Calculated properties

We ran r2SCAN+rVV10 on the nickel bismuthide(100) surface (No. 63) (9.2 Å film) (remark: doubtful) and found that its density of states within about 0.2 eV of the Fermi level is 0.562 states/eV per atom.
We ran PBEsol on the Ta$_2$CN(110) surface (No. 36) (8.2 Å film) and found that its density of states within about 0.2 eV of the Fermi level is 0.493 states/eV per atom.
We ran LDA on ZrFeSb (P63mc) and found that its density of states within about 0.2 eV of the Fermi level is 0.782 states/eV per atom, its spin polarisation near the Fermi level is -79.09 % and its largest spin moment on one atom is 1.012 μB.
We ran r2SCAN on a (100)-oriented film of TiIrAl$_2$ (about 8 Å thick, with Pt for the outermost Al) and found that its density of states within about 0.2 eV of the Fermi level is 0.463 states/eV per atom.
When the (110) surface of RhPtPd2Ga2 (Pmc21) (3.6 Å film) is calculated with r2SCAN, the density of states within about 0.2 eV of the Fermi level is 0.766 states/eV per atom.
When the NbV$_4$Mn$_5$(101) surface (No. 123) (8.5 Å film) is calculated with r2SCAN+rVV10, the density of states within about 0.2 eV of the Fermi level is 0.740 states/eV per atom.
We ran rVV10 on a 2D sheet of ZrV$_2$Te$_6$ (No. 12) (1 layer) (remark: doubtful: the cells may differ in a second way, such as a distortion that only some of them made, so their differences needn't come from the stated change) and found that its density of states within about 0.2 eV of the Fermi level is 0.562 states/eV per atom, its spin polarisation near the Fermi level is 62.46 % and its largest spin moment on one atom is 1.460 μB.
We ran HISS+SOC on the MgHfNiZn(110) surface (No. 216) (8.9 Å film) and found that its density of states within about 0.2 eV of the Fermi level is 0.368 states/eV per atom.
We ran vdW-DF-cx on a 2D sheet of HgIrCl$_6$ (No. 5) (2 layers) (remark: doubtful: the average over energy may be far from the value at the Fermi level itself, and can even change the other way) and found that its density of states within about 0.2 eV of the Fermi level is 0.921 states/eV per atom.
When MgZn$_2$ (No. 15) is calculated with PBEsol, the density of states within about 0.2 eV of the Fermi level is 0.256 states/eV per atom.
When the Ba$_2$PtNi(11-20) surface (No. 160) (8.6 Å film) is calculated with PBEsol, the density of states within about 0.2 eV of the Fermi level is 0.958 states/eV per atom, the spin polarisation near the Fermi level is -7.65 % and the largest spin moment on one atom is 0.143 μB.
When MnFe2Al3 (P4/mmm) is calculated with r2SCAN (remark: doubtful: it relaxed to a cell whose proportions differ from the given one's by over 8%), the density of states within about 0.2 eV of the Fermi level is 0.708 states/eV per atom, the spin polarisation near the Fermi level is -55.86 %, the elastic constant C11 is 25.18 GPa, the elastic constant C12 is 225.6 GPa, the elastic constant C13 is 72.07 GPa and the elastic constant C33 is 170.3 GPa.